Computed values

GaAu3Zr2 in Fmmm, #69 by DFT-r2SCAN => electrons per atom (filled shells, Ga 4p) 2.6, band centre from the Fermi level (filled shells, Ga 4p) -3.38 eV
C13H16N4O2 in P-1, #2 by r2SCAN+rVV10 => distance to the next valence band 0.01 eV
InIrGd4 in F-43m, #216 by DFT-r2SCAN => electrons per atom (filled shells, Gd 5d) 2.1, band centre from the Fermi level (filled shells, Gd 5d) -1.70 eV, electrons per atom (filled shells, Gd 4f) 7.0, band centre from the Fermi level (filled shells, Gd 4f) -5.37 eV, electrons per atom (filled shells, Ir 5d) 8.0, band centre from the Fermi level (filled shells, Ir 5d) -2.74 eV
Cu2GeTe2Se in Imm2, #44 by r2SCAN+rVV10 => reflectance (450 nm) 33 %, reflectance (550 nm) 27 %, reflectance (633 nm) 28 %, reflectance (650 nm) 29 %
GaNa2CsF6 in R3, #146 by r2SCAN + SOC => valence spin splitting 55 meV, valence spin splitting coefficient α 0.29 eV Å, conduction spin splitting 0.00 meV
USr2KSe5 in Immm, #71 by r2SCAN+rVV10 => electron mass (along a) 3.5 m_e, electron mass (along c) 5.7 m_e, electron mass (along b) 11 m_e
ReLi4NaO6 in C2/m, #12 by DFT-r2SCAN => distance to the next valence band 0.09 eV
Dy3CeK3S8 in R-3m, #166 by r2SCAN+rVV10 => distance to the next valence band 0.00 eV
PuKCl6 in C2/m, #12 by DFT-HSE06 => computed band gap 1.80 eV
AlZrRh2 in Fm-3m, #225 by DFT-r2SCAN => volume 15.6 Å³/atom
GaMnV2 in Immm, #71 by DFT-r2SCAN => reflectance (450 nm) 56 %, reflectance (550 nm) 54 %, reflectance (633 nm) 53 %, reflectance (650 nm) 53 %
Nb2Ni2Sn in Cmmm by DFT-r2SCAN (remark: metallic, and in good metals electrons carry most of the heat) => bulk over shear modulus 2.45, longitudinal sound speed 5.41 km/s, transverse sound speed 2.78 km/s, mean sound speed 3.12 km/s, Debye temperature 373 K, minimum lattice thermal conductivity 0.98 W/(m K)
Rh2Na2GeSe6 in C2/m, #12 by DFT-r2SCAN => hole mass (along b) 1.2 m_e, hole mass (at 3° from the normal to the bc plane) 1.4 m_e, hole mass (at 3° from c) 2.5 m_e
C15H18INO in P-1 by r2SCAN+rVV10 => quadrupole coupling size (N) 4.18 MHz, highest NQR line (N) 3.27 MHz, field gradient Vzz (I) 109 ×10²¹ V/m², field gradient's asymmetry (I) 0.09, quadrupole coupling size (I) 1818 MHz, highest NQR line (I) 545 MHz
AuO in C2/m by r2SCAN+rVV10 => hole mass (along b) 0.37 m_e, hole mass (at 18° from c) 1.6 m_e, hole mass (at 18° from the normal to the bc plane) 6.6 m_e
Co11Nd3B4 in P6/mmm, #191 by DFT-r2SCAN => density 8.48 g/cm³